Q: What does r²SCAN give for the (121) facet of Ni2CaO4 (space group No. 13)?
A: The surface energy is 0.60 J/m².

Q: What does r²SCAN give for NbInO2F (space group No. 99)?
A: The volume is 14.2 Å³ per atom.